Simulation summary

Compound; Space group; System; Theory; Remark; Largest atomic shift in the host crystal [Å]
monoclinic Zr2Ti5NiSi8; Pm, #6; neutral O interstitial (O_i), supercell size: 32 atoms; DFT (r2SCAN); -; 0.199
hexagonal Sc3RhPd2Ga3; P-62m, #189; neutral H interstitial (H_i), supercell size: 27 atoms; DFT (r2SCAN); -; 0.143
tetragonal BaSr2Hf3O9; P4/mmm, #123; neutral interstitial Sr (Sr_i), supercell size: 30 atoms; DFT (r2SCAN); -; 1.444
tetragonal SnSi4CGe4; I-4m2, #119; neutral interstitial Sn (Sn_i), supercell size: 50 atoms; DFT (PBEsol); -; 2.789
trigonal Bi2InSb3Te9; P3m1, #156; neutral interstitial Sb (Sb_i), supercell size: 45 atoms; r²SCAN+D3(BJ); -; 3.362
RuIr3; Pm-3m; neutral B interstitial, 32-atom cell; DFT (r2SCAN); -; 0.121
tetragonal Sr3Mg4Y; P4/mmm, #123; neutral interstitial Sr (Sr_i), supercell size: 32 atoms; DFT (r2SCAN); doubtful: the result may have an error that comes from the set-up or the analysis; 2.506
tetragonal V4PdS8; I-4m2, #119; neutral O interstitial (O_i), supercell size: 26 atoms; DFT (r2SCAN); -; 1.486
monoclinic BaCoTaO5; C2/c, #15; neutral H interstitial (H_i), supercell size: 32 atoms; hybrid DFT (HSE06); -; 0.234
tetragonal KBrF4; I4/mcm, #140; neutral interstitial F (F_i), supercell size: 24 atoms; DFT (r2SCAN); -; 0.289
orthorhombic RbO4Br; Pnma, #62; neutral vacancy on the Br sublattice (V_Br), supercell size: 48 atoms; hybrid DFT (HSE06); -; 2.164
triclinic Be2H3BO5; P1, #1; neutral vacancy on the O sublattice (V_O) (site 2 of 5), supercell size: 33 atoms; r²SCAN+D3(BJ); -; 0.180
triclinic Y6RuI10; P-1, #2; neutral interstitial Y (Y_i), supercell size: 34 atoms; DFT (r2SCAN); -; 3.800
trigonal Al5BN3As3; P3m1, #156; neutral vacancy on the Al sublattice (V_Al) (site 5 of 5), supercell size: 48 atoms; DFT (r2SCAN); -; 0.335
trigonal Hf3TiS4Se4; P-3m1, #164; neutral O interstitial (O_i), supercell size: 36 atoms; r²SCAN+D3(BJ); -; 2.398
orthorhombic Y5SbBi4; Immm, #71; neutral H interstitial (H_i), supercell size: 30 atoms; DFT (r2SCAN); -; 0.308